Computed values

| formula | system | method | remark | BDE at 0 K [eV] |
|---|---|---|---|---|
| gas-phase dissociation MgH(NEt2) → MgH + NEt2 | - | r²SCAN-D4//ωB97X-D3(BJ) | not checked against measurements | 2.79 |
| the gas-phase dissociation NbPhCl4 → NbPhCl3 + Cl | - | B2GP-PLYP-D3(BJ)//ωB97X-D3(BJ) | not checked against measurements | 3.23 |
| reaction PtF$_{5}$(g) → PtF$_{4}$(g) + F(g) | - | CCSD(T)//ωB97X-D3(BJ) | not checked against measurements | 1.31 |
| the gas-phase dissociation Cr(CO)5(OH2) → Cr(CO)4(OH2) + CO | - | PBE0-D3(BJ)//ωB97X-D3(BJ) | not checked against measurements | 1.50 |
| gas-phase dissociation TeCl(OtBu) → Te(OtBu) + Cl | - | r²SCAN-D4//ωB97X-D3(BJ) | not checked against measurements | 2.76 |
| gas-phase dissociation Hf(NMe2)3(NSi2H6) → Hf(NMe2)3 + NSi2H6 | - | B2GP-PLYP-D3(BJ)//ωB97X-D3(BJ) | not checked against measurements | 5.35 |
| gas-phase dissociation ZnMe(SiCl3) → ZnMe + SiCl3 | - | CCSD(T)//ωB97X-D3(BJ) | not checked against measurements | 3.19 |
| gas-phase dissociation VH(NHMe)3 → V(NHMe)3 + H | - | B2GP-PLYP-D3(BJ)//ωB97X-D3(BJ) | not checked against measurements | 2.58 |
| reaction Ni(CO)$_{2}$(N$_{2}$)(g) → Ni(CO)(N$_{2}$)(g) + CO(g) | - | CCSD(T)//ωB97X-D3(BJ) | not checked against measurements; some of this molecule's thresholds have a large triples correction | 1.36 |
| gas-phase dissociation Mg(NHMe)(NEtMe) → Mg(NEtMe) + NHMe | - | CCSD(T)//ωB97X-D3(BJ) | not checked against measurements | 3.27 |
| gas-phase dissociation Sb(NEtMe)2(OH) → Sb(NEtMe)(OH) + NEtMe | - | ωB97M-V//ωB97X-D3(BJ) | not checked against measurements | 2.41 |
| reaction Co(CO)(NO)(N$_{2}$)(g) → Co(CO)(NO)(g) + N$_{2}$(g) | - | CCSD(T)//ωB97X-D3(BJ) | not checked against measurements; some of this molecule's thresholds have a large triples correction | 0.82 |
| gas-phase reaction Pd(OH)[MeC(NMe)2] → Pd(OH) + MeC(NMe)2 | Me-amd: N,N'-dimethylacetamidinato | B2GP-PLYP-D3(BJ)//ωB97X-D3(BJ) | not checked against measurements | 3.03 |
| gas-phase dissociation PH(NEtMe)2 → P(NEtMe)2 + H | - | PBE0-D3(BJ)//ωB97X-D3(BJ) | not checked against measurements | 3.09 |
| the gas-phase dissociation Co(CO)(NO)(PMe3) → Co(CO)(NO) + PMe3 | - | B2GP-PLYP-D3(BJ)//ωB97X-D3(BJ) | not checked against measurements | 1.78 |
| the gas-phase dissociation TaF5(AsH3) → TaF4(AsH3) + F | - | CCSD(T)//ωB97X-D3(BJ) | not checked against measurements | 6.21 |